[MACE-MPA-0 (machine-learned potential)] BeAg2GeTe3S (P1): incompressibility = 43 GPa
[PBEsol] Zn2CdS3 (Cmc21) (remark: without LO-TO splitting): highest Γ-point phonon frequency = 330 cm⁻¹
[r2SCAN] FeRh4ZnPb2 (P4/mmm): density of electronic states g(E) within roughly 0.2 eV on either side of the Fermi level = 0.467 states/eV per atom, spin polarization P close to the Fermi level = -48.17 %, largest single-site spin moment (m_max) = 3.417 Bohr magnetons, atomic orbital magnetic moment (most magnetic element) = 0.073 Bohr magnetons
[optB86b-vdW] CsCuF6 (R-3) (remark: doubtful): electron effective mass m* = 3.63 m_e